Calculated properties

Task: estimate the r2SCAN ΔSCF on r2SCAN+rVV10 geometries result for an F atom (in a molecule with no bond to the surface; bonded to Cl) of intact adsorbed ClF3 on SiO2 (amorphous, 4.1 surface OH per nm²) (adsorbed at a surface density of 0.69 × 10¹⁴ per cm²) (remark: its lab check passed, but had no case like this; one small patch, and a learned potential made the glass; the surface is metastable, as it has a lower form; less sure, as electrons probably drifted into a level that the hole pulls down).
Answer: binding energy Eb of the fluorine 1s level with respect to the vacuum level of the surface without adsorbates (calibrated to one measured line) 693.16 eV